Computed values

Within PBE, an ultrathin sheet of TiSnS₄ (in-plane ε_xx = ε_yy = +2.4%) is found to have an energy relative to the unstrained structure of 9.586 meV/atom and an average in-plane stress (tensile positive) of 1.760 N/m.